{"formula": "clean nickel (111) surface", "case": "ordered monolayer of the phosphonic acid C18H39O3P (R-PO(OH)2 → RPO3* + H2, R = octadecyl), molecules packed at 3.21 per nm², 1 to a cell", "xc": "rev-vdW-DF2", "remark": "not checked against measurements; uncertain by about 0.2 μB", "change in the ferromagnetic slab's spin moment on coating [μB per molecule]": 0.4}